[HSE06+D3] CdCl2 in R-3m: formation energy per atom = -1.30 eV/atom [lab value: formation enthalpy -391.5 kJ/mol (C19, 298.15 K)]
[DFT (r2SCAN)] Ga5CoHf in P4/mmm: formation energy per atom = -0.34 eV/atom
[DFT (r2SCAN)] SrNi3Zn2 in P6/mmm: formation energy per atom = -0.19 eV/atom
[DFT (PBE)] HgInAsTe in R3m: formation energy per atom = -0.18 eV/atom
[r2SCAN+rVV10] langbeinite-type Mo3Mg2Cs2O12: formation energy per atom = -2.47 eV/atom
[DFT (r2SCAN)] PtNa2H6 in P63mc: formation energy per atom = -0.41 eV/atom
[DFT (LDA)] Er2NiBi2 in P-4m2: formation energy per atom = -0.78 eV/atom
[DFT (r2SCAN)] Pd4Tb8CaBa3O20 in I4/m: formation energy per atom = -2.96 eV/atom